Simulation summary

Task: estimate the DFT-r2SCAN result for Li substituting for Ni in wolframite-type NiMoO4 (P2/c) (1 in 4) (remark: not the ground state).
Answer: net magnetic moment of the simulation cell (spin only) 5 μB and max. atomic spin moment m_s 1.448 μB

Task: estimate the DFT-r2SCAN result for a Li substitutional on Si in D03 Fe3Si (substitution level 1/8) (remark: doubtful).
Answer: net magnetic moment of the simulation cell (spin only) 54.77 μB

Task: estimate the AM05 result for a neutral Br vacancy (site 2 of 3) in Sr4BiBr5 (C2/m) (30-atom cell) (remark: doubtful: a missing or small moment may come from starting with too little spin, or none).
Answer: net magnetic moment of the simulation cell (spin only) 0.000 μB and max. atomic spin moment m_s 0.000 μB

Q: What does r²SCAN+rVV10 give for an In substitutional on Nb in M-YNbO4 (substitution level 1/4)?
A: The net magnetic moment of the simulation cell (spin only) is 2 μB and the max. atomic spin moment m_s is 0.624 μB.

Task: estimate the rVV10 result for a neutral La vacancy in La2SeF2Cl2 (R-3m) (28-atom cell) (remark: doubtful: the cell, or its vacuum, may be too small for this result).
Answer: net magnetic moment of the simulation cell (spin only) 1 μB and max. atomic spin moment m_s 0.523 μB

Q: What does AM05 give for a neutral Cu interstitial in La1 Nb1 O4 (P2/c) (supercell of 24 atoms) (remark: doubtful: the run may have ended in a false, metastable or unconverged electronic or spin state)?
A: The net magnetic moment of the simulation cell (spin only) is 0.000 μB and the max. atomic spin moment m_s is 0.000 μB.

Task: estimate the DFT-PBEsol result for a neutral C interstitial in Fe3 Ga3 Mn2 (Pmmm) (supercell of 32 atoms) (remark: doubtful).
Answer: net magnetic moment of the simulation cell (spin only) 40.64 μB

Task: estimate the PBE0 result for a neutral Li interstitial in Ba3 Fe2 O9 Ti1 (P-3m1) (supercell of 30 atoms).
Answer: net magnetic moment of the simulation cell (spin only) 17 μB and max. atomic spin moment m_s 3.539 μB

Task: estimate the HSE12s result for a neutral S-on-Sn antisite in S8 Sn3 V1 (R-3m) (supercell of 24 atoms).
Answer: net magnetic moment of the simulation cell (spin only) 2 μB and max. atomic spin moment m_s 1.834 μB

Task: estimate the DFT-r2SCAN result for a Se substitutional on Te in Mn1 Te1 (I-4m2) (substitution level 1/16).
Answer: net magnetic moment of the simulation cell (spin only) 0.000 μB and max. atomic spin moment m_s 4.354 μB

Q: What does r²SCAN+rVV10 give for a Sn substitutional on In in Ga1 In1 S3 (P61) (substitution level 1/6)?
A: The net magnetic moment of the simulation cell (spin only) is 1 μB and the max. atomic spin moment m_s is 0.203 μB.

Task: estimate the rVV10 result for W substituting for Nb in NbSe2Cl2 (P-1) (1 in 6) (remark: doubtful: the cell isn't fully relaxed).
Answer: net magnetic moment of the simulation cell (spin only) 0.805 μB and max. atomic spin moment m_s 0.073 μB

Task: estimate the r²SCAN+rVV10 result for a neutral Nb vacancy in FeNbF6 (Fm-3m) (32-atom cell).
Answer: net magnetic moment of the simulation cell (spin only) 17 μB and max. atomic spin moment m_s 3.808 μB

Task: estimate the DFT-PBEsol result for Au5 Co3 Cu1 In6 (Cm) (closely spaced dopants) (remark: doubtful).
Answer: net magnetic moment of the simulation cell (spin only) 5.043 μB

Q: What does DFT-r2SCAN give for a neutral Sb vacancy (site 3 of 3) in Al4AsSb3 (I-42m) (32-atom cell) (remark: doubtful)?
A: The net magnetic moment of the simulation cell (spin only) is 0.333 μB and the max. atomic spin moment m_s is 0.053 μB.

Task: estimate the DFT (LDA) result for a neutral S vacancy (site 6 of 6) in Cd4 Hg3 S6 Se1 (R3m) (supercell of 42 atoms).
Answer: net magnetic moment of the simulation cell (spin only) 0.000 μB and max. atomic spin moment m_s 0.000 μB

Task: estimate the DFT-r2SCAN result for a neutral In vacancy (next to 4 P) in Al6 As3 In2 P5 (P3m1) (supercell of 64 atoms) (remark: doubtful: the moment doesn't fit the electron count, so bands are partly filled on this k-mesh).
Answer: net magnetic moment of the simulation cell (spin only) 1.113 μB and max. atomic spin moment m_s 0.432 μB

Task: estimate the r²SCANh result for Mn substituting for Pt in TiPtSi (Pnma) (1 in 8).
Answer: net magnetic moment of the simulation cell (spin only) 3 μB and max. atomic spin moment m_s 3.431 μB

Q: What does DFT-PBEsol give for a P substitutional on O (site 1 of 2) in Ca3 Mo1 O6 (R-3) (substitution level 1/24)?
A: The net magnetic moment of the simulation cell (spin only) is 1 μB and the max. atomic spin moment m_s is 0.449 μB.

Task: estimate the DFT-PBEsol result for a N substitutional on O (site 4 of 4) in In1 Li1 O8 W2 (C2/c) (substitution level 1/32).
Answer: net magnetic moment of the simulation cell (spin only) 1 μB and max. atomic spin moment m_s 0.569 μB

Q: What does DFT-PBEsol give for a neutral O vacancy (site 1 of 4) in NaCu2H2Se2O10 (C2/m) (34-atom cell) (remark: doubtful: the moment doesn't fit the electron count, so bands are partly filled on this k-mesh)?
A: The net magnetic moment of the simulation cell (spin only) is 0.989 μB and the max. atomic spin moment m_s is 0.247 μB.

Task: estimate the DFT-PBEsol result for an Ag substitutional on Sr in O3 Sn1 Sr1 (R-3c) (12.5% Ag doping) (remark: doubtful: the moment doesn't fit the electron count, so bands are partly filled on this k-mesh).
Answer: net magnetic moment of the simulation cell (spin only) 0.882 μB and max. atomic spin moment m_s 0.221 μB

Q: What does DFT-PBEsol give for a neutral Sb vacancy (3-fold site) in a sheet of S3 Sb2 (supercell of 30 atoms) (remark: doubtful: the cell isn't fully relaxed)?
A: The net magnetic moment of the simulation cell (spin only) is 0.994 μB and the max. atomic spin moment m_s is 0.149 μB.

Task: estimate the DFT (LDA) result for Al substituting for Mo (site 2 of 2) in WMoS4 (R3m) (16.7% Al) (remark: doubtful).
Answer: net magnetic moment of the simulation cell (spin only) 0.001 μB and max. atomic spin moment m_s 0.000 μB